Relaxed structures from a DFT study of interstitial Li at the 30° Shockley partial in C (Fd-3m)

They can include metastable forms and reference structures, such as a clean host or a free molecule. Learned potentials proposed many of the starting structures, and made any amorphous part.

The defect in the perfect supercell (C576Li, charge +1), relaxed in r2SCAN:
577
Lattice="13.0796 -12.3316 0 13.0796 12.3316 0 0 0 10.0687" pbc="T T T"
C 13.081 -10.79 0
C 14.533 -10.277 0
C 10.174 -8.733 0
C 14.532 -8.737 0
C 11.627 -8.22 0
C 15.984 -8.225 0
C 7.266 -6.679 0
C 11.626 -6.679 0
C 15.982 -6.685 0.001
C 8.72 -6.165 0
C 13.078 -6.166 0
C 17.434 -6.176 0.002
C 8.719 -4.624 0
C 13.077 -4.625 0
C 17.425 -4.634 0.007
C 5.813 -4.111 0
C 10.172 -4.111 0
C 14.53 -4.111 0.001
C 18.87 -4.143 0.037
C 5.813 -2.57 0
C 10.172 -2.57 0
C 14.526 -2.569 0.001
C 23.267 -2.568 0.006
C 2.908 -2.056 0
C 7.266 -2.056 0
C 11.624 -2.056 0
C 15.976 -2.052 0.004
C 20.369 -2.024 0.037
C 2.908 -0.515 0
C 7.266 -0.515 0
C 11.625 -0.514 0
C 15.981 -0.51 0.001
C 20.351 -0.497 0.007
C 24.71 -0.512 0.001
C 0.003 0.001 0.001
C 4.36 -0.002 0
C 8.72 -0.002 0
C 13.077 0 0
C 17.433 0.009 0.004
C 21.807 0.008 0.002
C 4.36 1.539 0
C 8.72 1.539 0
C 13.079 1.542 0
C 17.437 1.547 0.001
C 21.802 1.547 0.001
C 5.813 2.051 0
C 10.173 2.053 0
C 14.531 2.057 0
C 18.892 2.059 0.001
C 23.255 2.059 0
C 5.812 3.591 0.001
C 10.174 3.594 0.001
C 14.533 3.598 0
C 18.892 3.599 0
C 7.268 4.101 0.003
C 11.627 4.109 0
C 15.986 4.112 0
C 20.346 4.112 0
C 7.27 5.637 0.006
C 11.629 5.65 0.001
C 15.986 5.653 0
C 8.725 6.156 0.003
C 13.081 6.165 0
C 17.44 6.166 0
C 8.734 7.697 0.008
C 13.083 7.707 0.001
C 17.44 7.707 0
C 10.184 8.219 0.003
C 14.535 8.221 0
C 14.535 9.762 0
C 11.636 10.278 0.003
C 18.852 -2.541 0.068
C 12.354 -10.276 1.259
C 12.353 -8.735 1.259
C 16.712 -8.738 1.259
C 9.447 -8.22 1.259
C 13.806 -8.222 1.259
C 9.446 -6.679 1.259
C 13.804 -6.681 1.259
C 18.164 -6.686 1.261
C 6.54 -6.165 1.259
C 10.899 -6.166 1.259
C 15.257 -6.168 1.26
C 6.54 -4.624 1.259
C 10.898 -4.625 1.259
C 15.253 -4.626 1.261
C 19.62 -4.635 1.272
C 7.993 -4.111 1.259
C 12.351 -4.111 1.259
C 16.704 -4.112 1.264
C 21.074 -4.112 1.26
C 3.634 -2.57 1.259
C 7.993 -2.57 1.258
C 12.35 -2.569 1.259
C 16.699 -2.568 1.266
C 21.082 -2.566 1.272
C 5.087 -2.056 1.259
C 9.445 -2.056 1.259
C 13.801 -2.055 1.26
C 22.535 -2.052 1.263
C 18.147 -2.042 1.287
C 0.729 -0.514 1.259
C 5.087 -0.515 1.259
C 9.446 -0.515 1.259
C 13.803 -0.513 1.259
C 18.16 -0.502 1.266
C 22.531 -0.51 1.261
C 2.181 -0.001 1.259
C 6.54 -0.002 1.259
C 10.899 -0.001 1.259
C 15.255 0.003 1.26
C 19.618 0.009 1.264
C 23.983 0.002 1.26
C 2.18 1.54 1.259
C 6.54 1.538 1.259
C 10.899 1.54 1.259
C 15.257 1.544 1.259
C 19.619 1.548 1.261
C 23.981 1.543 1.259
C 3.633 2.053 1.259
C 7.994 2.051 1.259
C 12.352 2.055 1.259
C 16.71 2.059 1.26
C 21.074 2.059 1.26
C 7.995 3.591 1.26
C 12.353 3.596 1.259
C 16.712 3.599 1.259
C 21.073 3.599 1.259
C 5.086 4.106 1.26
C 9.448 4.106 1.26
C 13.806 4.111 1.259
C 18.166 4.112 1.259
C 9.45 5.647 1.261
C 13.807 5.652 1.259
C 18.166 5.653 1.259
C 6.54 6.156 1.263
C 10.902 6.164 1.26
C 15.26 6.166 1.259
C 10.905 7.706 1.261
C 15.261 7.707 1.259
C 12.357 8.221 1.26
C 16.714 8.221 1.259
C 12.359 9.762 1.26
C 13.81 10.276 1.259
C 13.081 -10.79 2.517
C 14.534 -10.277 2.517
C 10.173 -8.734 2.517
C 14.532 -8.736 2.517
C 11.626 -8.221 2.517
C 15.985 -8.223 2.518
C 7.266 -6.678 2.517
C 11.625 -6.68 2.517
C 15.984 -6.682 2.518
C 8.72 -6.165 2.517
C 13.078 -6.166 2.517
C 17.437 -6.169 2.518
C 8.719 -4.624 2.517
C 13.076 -4.625 2.518
C 17.436 -4.627 2.52
C 5.813 -4.111 2.517
C 10.172 -4.111 2.517
C 14.528 -4.111 2.518
C 18.89 -4.113 2.524
C 5.813 -2.57 2.517
C 10.171 -2.57 2.517
C 14.527 -2.569 2.519
C 18.891 -2.568 2.527
C 23.258 -2.569 2.519
C 2.908 -2.056 2.517
C 7.266 -2.056 2.517
C 11.624 -2.056 2.517
C 15.977 -2.054 2.521
C 20.347 -2.052 2.524
C 2.908 -0.515 2.517
C 7.266 -0.515 2.517
C 11.624 -0.514 2.517
C 15.982 -0.511 2.518
C 20.347 -0.509 2.52
C 24.709 -0.513 2.518
C 0.002 0.001 2.518
C 4.361 -0.001 2.517
C 8.72 -0.002 2.517
C 13.077 0.001 2.517
C 17.435 0.007 2.521
C 21.802 0.003 2.518
C 4.36 1.54 2.517
C 8.72 1.539 2.518
C 13.078 1.542 2.517
C 17.437 1.547 2.519
C 21.8 1.544 2.518
C 5.813 2.052 2.518
C 10.173 2.053 2.518
C 14.531 2.057 2.517
C 18.892 2.06 2.518
C 23.254 2.057 2.518
C 5.813 3.593 2.518
C 10.174 3.594 2.518
C 14.532 3.598 2.517
C 18.892 3.6 2.518
C 7.267 4.105 2.518
C 11.627 4.109 2.518
C 15.985 4.112 2.517
C 20.346 4.112 2.517
C 7.268 5.646 2.519
C 11.628 5.651 2.518
C 15.986 5.653 2.517
C 8.721 6.163 2.518
C 13.081 6.165 2.518
C 17.44 6.167 2.517
C 8.722 7.705 2.518
C 13.082 7.707 2.518
C 17.44 7.707 2.517
C 10.176 8.221 2.518
C 14.535 8.221 2.518
C 14.536 9.762 2.518
C 11.631 10.277 2.518
C 12.354 -10.276 3.776
C 12.353 -8.735 3.776
C 16.712 -8.737 3.776
C 9.447 -8.22 3.776
C 13.806 -8.222 3.776
C 9.446 -6.679 3.776
C 13.805 -6.681 3.776
C 18.165 -6.683 3.776
C 6.54 -6.165 3.776
C 10.899 -6.166 3.776
C 15.257 -6.167 3.776
C 6.54 -4.624 3.776
C 10.898 -4.625 3.776
C 15.256 -4.626 3.776
C 19.619 -4.627 3.776
C 7.993 -4.111 3.776
C 12.35 -4.111 3.776
C 16.708 -4.112 3.776
C 21.073 -4.111 3.776
C 3.634 -2.569 3.776
C 7.993 -2.57 3.776
C 12.349 -2.569 3.776
C 16.708 -2.569 3.776
C 21.075 -2.568 3.776
C 5.087 -2.056 3.776
C 9.445 -2.056 3.776
C 13.801 -2.055 3.776
C 18.162 -2.053 3.776
C 22.529 -2.054 3.776
C 0.729 -0.514 3.776
C 5.087 -0.515 3.776
C 9.446 -0.515 3.776
C 13.803 -0.513 3.776
C 18.164 -0.509 3.776
C 22.529 -0.512 3.776
C 2.181 0 3.776
C 6.54 -0.002 3.776
C 10.899 -0.001 3.776
C 15.255 0.003 3.776
C 19.619 0.005 3.776
C 23.982 0.001 3.776
C 2.18 1.541 3.776
C 6.54 1.539 3.776
C 10.899 1.54 3.776
C 15.257 1.544 3.776
C 19.619 1.546 3.776
C 23.98 1.543 3.776
C 3.633 2.054 3.776
C 7.993 2.052 3.776
C 12.352 2.055 3.776
C 16.71 2.06 3.776
C 21.073 2.058 3.776
C 7.994 3.593 3.776
C 12.353 3.596 3.776
C 16.712 3.6 3.776
C 21.073 3.599 3.776
C 5.086 4.107 3.776
C 9.447 4.108 3.776
C 13.806 4.111 3.776
C 18.166 4.113 3.776
C 9.448 5.65 3.776
C 13.807 5.652 3.776
C 18.166 5.654 3.776
C 6.539 6.162 3.776
C 10.901 6.165 3.776
C 15.26 6.166 3.776
C 10.902 7.706 3.776
C 15.261 7.707 3.776
C 12.355 8.221 3.776
C 16.714 8.221 3.776
C 12.357 9.762 3.776
C 13.809 10.276 3.776
C 13.081 -10.79 5.034
C 14.534 -10.277 5.034
C 10.173 -8.734 5.034
C 14.532 -8.736 5.034
C 11.626 -8.221 5.034
C 15.985 -8.223 5.034
C 7.266 -6.678 5.034
C 11.625 -6.68 5.034
C 15.984 -6.682 5.034
C 8.719 -6.165 5.034
C 13.078 -6.166 5.034
C 17.437 -6.169 5.033
C 8.719 -4.624 5.034
C 13.076 -4.625 5.034
C 17.436 -4.627 5.032
C 5.813 -4.111 5.034
C 10.172 -4.111 5.034
C 14.528 -4.111 5.033
C 18.89 -4.113 5.028
C 5.814 -2.57 5.034
C 10.171 -2.57 5.034
C 14.527 -2.569 5.033
C 18.891 -2.568 5.024
C 23.258 -2.569 5.032
C 2.908 -2.056 5.034
C 7.266 -2.056 5.034
C 11.624 -2.056 5.034
C 15.977 -2.054 5.031
C 20.347 -2.052 5.028
C 2.908 -0.515 5.034
C 7.266 -0.515 5.034
C 11.624 -0.514 5.034
C 15.982 -0.511 5.033
C 20.347 -0.509 5.032
C 24.709 -0.513 5.034
C 0.002 0 5.034
C 4.361 -0.001 5.034
C 8.72 -0.002 5.034
C 13.077 0.001 5.034
C 17.435 0.007 5.031
C 21.802 0.003 5.033
C 4.36 1.54 5.034
C 8.72 1.539 5.034
C 13.078 1.542 5.034
C 17.437 1.547 5.033
C 21.8 1.544 5.034
C 5.813 2.052 5.034
C 10.173 2.053 5.034
C 14.531 2.057 5.034
C 18.892 2.06 5.033
C 23.254 2.057 5.034
C 5.813 3.593 5.034
C 10.174 3.594 5.034
C 14.532 3.598 5.034
C 18.892 3.6 5.034
C 7.267 4.105 5.033
C 11.627 4.109 5.034
C 15.985 4.112 5.034
C 20.346 4.112 5.034
C 7.268 5.646 5.032
C 11.628 5.651 5.034
C 15.986 5.653 5.034
C 8.721 6.163 5.034
C 13.081 6.165 5.034
C 17.44 6.167 5.034
C 8.722 7.705 5.033
C 13.082 7.707 5.034
C 17.44 7.707 5.034
C 10.176 8.221 5.034
C 14.535 8.221 5.034
C 14.536 9.762 5.034
C 11.631 10.277 5.033
C 12.354 -10.276 6.293
C 12.353 -8.735 6.293
C 16.712 -8.738 6.292
C 9.447 -8.22 6.293
C 13.806 -8.222 6.293
C 9.446 -6.679 6.293
C 13.804 -6.681 6.293
C 18.164 -6.686 6.291
C 6.54 -6.165 6.293
C 10.899 -6.166 6.293
C 15.257 -6.168 6.292
C 6.54 -4.624 6.293
C 10.898 -4.625 6.293
C 15.254 -4.626 6.291
C 19.62 -4.635 6.279
C 7.993 -4.111 6.293
C 12.351 -4.111 6.293
C 16.704 -4.112 6.287
C 21.074 -4.112 6.291
C 3.634 -2.57 6.293
C 7.993 -2.57 6.293
C 12.35 -2.569 6.293
C 16.699 -2.568 6.286
C 21.082 -2.566 6.279
C 5.087 -2.056 6.293
C 9.445 -2.056 6.293
C 13.801 -2.055 6.292
C 22.535 -2.052 6.288
C 18.147 -2.042 6.264
C 0.729 -0.514 6.293
C 5.087 -0.515 6.293
C 9.446 -0.515 6.293
C 13.803 -0.513 6.292
C 18.16 -0.501 6.286
C 22.531 -0.51 6.29
C 2.181 -0.001 6.293
C 6.54 -0.002 6.293
C 10.899 -0.001 6.293
C 15.255 0.003 6.292
C 19.618 0.009 6.287
C 23.983 0.002 6.292
C 2.18 1.54 6.293
C 6.54 1.538 6.293
C 10.899 1.54 6.293
C 15.257 1.544 6.292
C 19.619 1.548 6.291
C 23.981 1.543 6.292
C 3.633 2.053 6.293
C 7.994 2.051 6.292
C 12.352 2.055 6.293
C 16.71 2.059 6.292
C 21.074 2.059 6.292
C 7.995 3.591 6.291
C 12.353 3.596 6.293
C 16.712 3.599 6.293
C 21.073 3.599 6.293
C 5.086 4.106 6.292
C 9.448 4.106 6.292
C 13.806 4.111 6.293
C 18.166 4.112 6.293
C 9.45 5.647 6.291
C 13.807 5.652 6.293
C 18.166 5.653 6.293
C 6.54 6.155 6.288
C 10.902 6.164 6.292
C 15.26 6.166 6.293
C 10.905 7.706 6.291
C 15.261 7.707 6.293
C 12.357 8.221 6.292
C 16.714 8.221 6.293
C 12.359 9.762 6.291
C 13.81 10.276 6.292
C 17.434 -6.176 7.549
C 17.425 -4.634 7.545
C 18.87 -4.143 7.514
C 23.267 -2.568 7.545
C 18.852 -2.541 7.484
C 15.976 -2.052 7.548
C 20.368 -2.024 7.514
C 20.351 -0.497 7.545
C 17.433 0.009 7.548
C 21.807 0.009 7.549
C 7.268 4.101 7.549
C 7.27 5.637 7.546
C 8.725 6.156 7.549
C 8.734 7.697 7.544
C 10.184 8.219 7.549
C 11.636 10.278 7.549
C 13.081 -10.79 7.551
C 14.533 -10.277 7.551
C 10.174 -8.733 7.551
C 14.532 -8.737 7.551
C 11.627 -8.22 7.551
C 15.984 -8.225 7.551
C 7.266 -6.679 7.551
C 11.626 -6.679 7.551
C 15.982 -6.685 7.551
C 8.72 -6.165 7.551
C 13.078 -6.166 7.551
C 8.719 -4.624 7.552
C 13.077 -4.625 7.551
C 5.813 -4.111 7.551
C 10.172 -4.111 7.552
C 14.529 -4.111 7.551
C 5.813 -2.57 7.551
C 10.172 -2.57 7.551
C 14.526 -2.569 7.55
C 2.908 -2.056 7.551
C 7.266 -2.056 7.551
C 11.624 -2.056 7.551
C 2.908 -0.515 7.551
C 7.266 -0.515 7.551
C 11.625 -0.514 7.551
C 15.981 -0.51 7.55
C 24.71 -0.512 7.55
C 0.003 0.001 7.551
C 4.36 -0.002 7.551
C 8.72 -0.002 7.551
C 13.077 0 7.551
C 4.36 1.539 7.551
C 8.72 1.539 7.551
C 13.078 1.542 7.551
C 17.437 1.547 7.55
C 21.802 1.547 7.551
C 5.813 2.051 7.551
C 10.173 2.053 7.551
C 14.531 2.057 7.551
C 18.892 2.059 7.551
C 23.255 2.059 7.551
C 5.812 3.591 7.55
C 10.174 3.594 7.551
C 14.533 3.598 7.551
C 18.892 3.599 7.551
C 11.627 4.109 7.551
C 15.986 4.112 7.551
C 20.346 4.112 7.551
C 11.629 5.65 7.551
C 15.986 5.653 7.551
C 13.081 6.165 7.551
C 17.44 6.166 7.551
C 13.083 7.707 7.551
C 17.44 7.707 7.551
C 14.535 8.221 7.551
C 14.535 9.762 7.551
C 12.355 -10.275 8.81
C 12.353 -8.734 8.81
C 16.71 -8.74 8.81
C 9.447 -8.22 8.81
C 13.806 -8.222 8.81
C 9.446 -6.679 8.81
C 13.805 -6.68 8.81
C 18.158 -6.694 8.81
C 6.54 -6.165 8.81
C 10.899 -6.166 8.81
C 15.257 -6.168 8.81
C 19.619 -4.71 8.81
C 6.54 -4.624 8.81
C 10.898 -4.625 8.81
C 15.256 -4.626 8.81
C 7.993 -4.111 8.81
C 12.351 -4.111 8.81
C 16.709 -4.112 8.81
C 21.117 -4.142 8.81
Li 19.62 -3.084 8.81
C 3.634 -2.57 8.81
C 7.993 -2.57 8.81
C 12.35 -2.569 8.81
C 16.694 -2.566 8.81
C 21.153 -2.54 8.81
C 5.087 -2.056 8.81
C 9.445 -2.056 8.81
C 13.802 -2.055 8.81
C 18.121 -2.024 8.81
C 22.563 -2.042 8.81
C 0.729 -0.514 8.81
C 5.087 -0.515 8.81
C 9.446 -0.515 8.81
C 13.803 -0.513 8.81
C 18.157 -0.498 8.81
C 22.537 -0.502 8.81
C 2.181 -0.001 8.81
C 6.54 -0.002 8.81
C 10.899 -0.001 8.81
C 15.256 0.002 8.81
C 19.619 0.004 8.81
C 23.987 0.006 8.81
C 2.18 1.54 8.81
C 6.54 1.539 8.81
C 10.899 1.54 8.81
C 15.258 1.544 8.81
C 19.619 1.546 8.81
C 23.983 1.546 8.81
C 3.633 2.052 8.81
C 7.994 2.051 8.81
C 12.352 2.055 8.81
C 16.71 2.059 8.81
C 21.074 2.058 8.81
C 7.995 3.591 8.81
C 12.353 3.596 8.81
C 16.712 3.599 8.81
C 21.073 3.599 8.81
C 5.083 4.101 8.81
C 9.448 4.106 8.81
C 13.806 4.111 8.81
C 18.166 4.112 8.81
C 9.45 5.646 8.81
C 13.807 5.652 8.81
C 18.166 5.653 8.81
C 6.54 6.126 8.81
C 10.903 6.163 8.81
C 15.26 6.166 8.81
C 10.906 7.705 8.81
C 15.261 7.707 8.81
C 12.358 8.22 8.81
C 16.714 8.221 8.81
C 12.358 9.762 8.81
C 13.81 10.276 8.81
